Simulation summary

[r2SCAN meta-GGA] KSrAsO4 (space group P212121, orthorhombic): minimum As–O interatomic distance = 1.69 angstrom, minimum Sr–O interatomic distance = 2.50 angstrom, minimum K–O interatomic distance = 2.58 angstrom
[r2SCAN meta-GGA] La8Zn2Ge (space group C2/m): minimum La–Zn interatomic distance = 3.04 angstrom, minimum La–Ge interatomic distance = 3.16 angstrom
[r2SCAN meta-GGA] Ti4N3 (space group C2/m, monoclinic): minimum Ti–N interatomic distance = 2.04 angstrom
[r2SCAN meta-GGA] NbMnRu2 (space group P4/mmm, tetragonal): minimum Mn–Ru interatomic distance = 2.68 angstrom, minimum Nb–Ru interatomic distance = 2.69 angstrom